We ran HSE06 (partly with r²SCAN force constants) + T-matrix and Boltzmann transport on a barium dopant on a carbon site (BaC) in 4H-CSi (P6₃mc, No. 186) (hexagonal C position in the 4H lattice, charge q = +2, 2 unpaired e⁻, free-carrier scattering omitted, defects at 1E20/cm3) (remark: the same calculation in r2SCAN missed its lab check on dopants that give free carriers; the defect's scattering is probably a little low; leaves out scattering by the defect's spin or reorientation; from a small supercell, whose images affect the defect strongly) and found that its κ_lat perpendicular to c at 300 K is 139 W m⁻¹ K⁻¹ and its phonon thermal conductivity parallel to the c-axis at T = 300 K is 125 W m⁻¹ K⁻¹.